DFT results

r²SCAN with HSE06 band edges gives Zn on Cu's site in LiCuCO3 [P21/c] (in the growth that favours it most) a defect formation energy of the +1 charge state for EF at the valence band edge of 0.56 eV, a defect formation energy of the 0 charge state for EF at the valence band edge of 2.29 eV and a defect formation energy of the -1 charge state for EF at the valence band edge of 4.33 eV.

r²SCAN+rVV10 gives the (0001) surface plane of W7MoSe16 [P-6m2, no. 187] (top layer 4 Se, then 4 W, from the bulk band edges) an electron affinity of 3.96 eV.

HSE06 predicts that the (1-10) surface plane of Ag2AsPSe4 [P1, no. 1] (top layer Se, then As, Se and Ag, from the bulk band edges) has an electron affinity of 3.73 eV.

r²SCAN with HSE06 band edges predicts that substitutional Er in diamond cubic Si [Fd-3m, no. 227] (in the growth that favours it most) has an energy of defect formation with the Fermi level at the gap centre of 4.06 eV.

r2SCAN gives the (10-11) surface of Zr5CN4 [R-3m] (ending in N over Zr and N and, on the other side, ending in Zr over N, C, Zr and Zr) a surface energy averaged over both terminations of 2.54 J m-2 and an average tensile surface stress (τ11 + τ22)/2 of 0.4 N/m.

r2SCAN predicts that the (101) surface of Nb2RuPtSn2 [I-42d] (ending in half a plane of Pt over NbSn and Pt) has an electron work function of 4.39 eV.

DD-RSH-CAM predicts that O-site N in YBO2Se [Cmc21, no. 36] (site 4a at 0 0.03 0.08) has a (0/-1) acceptor level above the valence band of 0.12 eV and a (0/-1) acceptor level below the conduction band of 4.19 eV.

r2SCAN predicts that the (0001) surface plane of Ni2ZrSb [P63/mmc, no. 194] (top layer a half layer of Sb, then Ni) has a directionally averaged tensile surface stress of 1.5 N/m.